Simulation summary

We ran r2SCAN meta-GGA on the (010) surface plane of FrCuAs (space group C2/m, No. 12) (thickness t = 8.3 Å) and found that its surface energy per unit area is 0.65 J/m².
When the (10-10) surface plane of Mo2GaC MAX phase (space group P6_3/mmc, No. 194) (thickness t = 7.9 Å) is calculated with PET-MAD-S 1.6 (machine-learned potential), the surface energy per unit area is 2.56 J/m².